We ran DFT-HSE06 on O vacancy with 2 added F atoms near the monoclinic HfO₂(001)/amorphous SiO₂ interface (0.6 Å into the amorphous SiO2 from interface 1) (remark: one site in one model; this method missed its lab check) and found that its ε(0/-2) − E_VBM (monoclinic HfO₂) is 5.30 eV.